Calculated properties

## Nb₄ZrS₉Te (space group P3m1, #156)
rVV10 results
cell volume per atom: 21.3 Å^3/atom